Computed values

MnSbSe<sub>2</sub>I (space group C2/m, #12), ferromagnetic / LDA / largest single-site spin moment (m<sub>max</sub>): 4.424 μ_B